Computed values

| compound | case | functional | remark | Zn 2p core-level binding energy shift relative to the Zn average in the defect-free film [eV] |
|---|---|---|---|---|
| low-density a-InGaZnO4 (ρ = 5.24 g/cm³) | Zn atom (neighbours O at 1.95, 1.96, 1.99 and 2.01 Å; nearest metal In at 2.89 Å; 2.93 Å from the defect) at interstitial H (charge +1; as a hydroxyl; nearest metals Ga at 2.4 Å, Zn at 2.5 Å, In at 2.9 Å, Zn at 2.9 Å and Zn at 3.0 Å) | HSE06 ΔSCF on r2SCAN geometries | not checked against measurements; a learned potential made the glass; includes a lasting rearrangement of the glass; without the cell's charged background, about 0.2 eV higher per unit of positive charge | 0.30 |